According to binary-encounter-Bethe (BEB) theory on G0W0 levels//ωB97X-D3(BJ), gaseous SbOCl3 (name: trichlorooxoantimony) (remark: this method missed its lab check) has a peak total electron-impact ionization cross section of 14.8 Å². According to binary-encounter-Bethe (BEB) theory on G0W0 levels//ωB97X-D3(BJ), gaseous SnMe2Et (name: ethyldimethyltin) (remark: this method missed its lab check) has a peak total electron-impact ionization cross section of 17.6 Å².